Simulation summary

crystal & symmetry & system & method & remark & sum of Hf atomic spin populations [electrons] & sum of O atomic spin populations [electrons] & sum of Sc atomic spin populations [electrons] & sum of Y atomic spin populations [electrons] \\
\hline
monoclinic HfO2 & P21/c & Sc on Hf's site next to Y on Hf's site, charge -1, spin 1/2, about C1 symmetry & HSE & this charge is never the stable one & -0.03 & 1.04 & -0.01 & 0.00 \\